DFT results

crystal & space group & functional & result \\
\hline
TaCo & Pnma & r2SCAN & 5d-projected local density of states at the Fermi level per eV per tantalum atom 0.33; 3d-projected local density of states at the Fermi level per eV per cobalt atom 0.21 \\
C10H8N6O4Tl2 & P21/c & r2SCAN+rVV10 & conduction-band effective mass 5.70 m₀ \\
Sr3Ir4Ge4 & I-43m, no. 217 & r2SCAN & interband ε_2 at 3 eV 9.8; interband ε_2 at 5 eV 7.2 \\
Li2CrCl4 & C2/c, no. 15 & r2SCAN+U & K/G 2.35; speed of longitudinal sound waves 4.34 km/s; transverse sound velocity 2.26 km/s; average elastic wave velocity v_m 2.53 km/s; Debye temperature T_D 275 K; lower limit of lattice thermal conductivity 0.66 W m-1 K-1 \\
Sr2MgPt4Zn3 & P-4m2, no. 115 & r2SCAN & atomic volume 19.8 Å³/atom \\
Li2Pt3Sb2 & R3m, no. 160 & r2SCAN & distance between the nearest lithium and platinum atoms 2.63 angstrom; distance between the nearest platinum and antimony atoms 2.66 angstrom \\
Ta3InC & Cmcm, no. 63 & r2SCAN & atomic volume 16.0 Å³/atom \\
Ca3CoO6 & C2, no. 5 & r2SCAN+U & saturation magnetic polarisation J_s 0.28 T \\